Calculated properties

Task: estimate the r²SCAN+rVV10 result for Fe2Ca3O4Cl2 [I4/mmm].
Answer: net moment 0.68 μB per atom

Q: What does GGA-PBEsol give for PdCo6Ge4 [P3m1]?
A: The net moment is 0.29 μB per atom.

Q: What does HISS give for UCoP2 [I4/mmm]?
A: The net moment is 0.84 μB per atom.

Task: estimate the r²SCAN result for Ag2NiPbO4 [P2/m] (remark: not the ground state).
Answer: net moment 0.25 μB per atom

Q: What does OFR2 give for RhMgCa2O6 [R-3] (remark: not the ground state)?
A: The net moment is 0.28 μB per atom.

Task: estimate the PBEsol+SOC result for CrAsSiO [Pmma].
Answer: net moment 0.59 μB per atom

Task: estimate the MS-B86bl result for Co7Mo [P-6m2] (remark: doubtful).
Answer: net moment 0.96 μB per atom

Task: estimate the GGA-PBEsol result for AuMn5 [P-62m].
Answer: net moment 0.08 μB per atom

Task: estimate the OFR2 result for Rh2MnSb [I4/mmm].
Answer: net moment 1.06 μB per atom

Q: What does GGA-PBEsol give for Pd3Co2Fe2 [R3m] (ε_biax = +2.4% in the (0001) plane, all other strains zero)?
A: The net moment is 1.45 μB per atom.

Task: estimate the HSE result for Cs2NaVI6 [P-3m1] (+1.5% shear strain between [1-100] and [0001]).
Answer: net moment 0.20 μB per atom

Q: What does GGA-PBE give for NiCo2MnHf8 [C222]?
A: The net moment is 0.00 μB per atom.

Task: estimate the LDA+U result for MnPdPtO6 [P-31c] (spins alternating (0001) planes).
Answer: net moment 0.00 μB per atom

Task: estimate the TM result for IrIn2BiO8 [Cmmm].
Answer: net moment 0.16 μB per atom

Task: estimate the GGA-PBEsol result for MnFePd2Ni4 [P4/mmm] (-0.5% biaxial strain in the (001) plane).
Answer: net moment 1.23 μB per atom

Task: estimate the optPBE-vdW result for Zr6FeNi [I4/mmm].
Answer: net moment 0.06 μB per atom